DFT results

Q: What does r²SCAN give for the (01-18) surface of Mn2Fe4GeSi (R-3m)?
A: The surface formation energy is 1.91 J m⁻².

Task: estimate the r²SCAN result for the (100) surface plane of hafnium germanate (#141).
Answer: surface formation energy 1.03 J m⁻²